At the r2SCAN+rVV10 level, Li3AlAs2 [Ibam, no. 72] shows a formation energy of -0.75 eV/atom.

At the optB86b-vdW level, laitakarite (Bi4Se3) shows a formation energy of -0.28 eV/atom.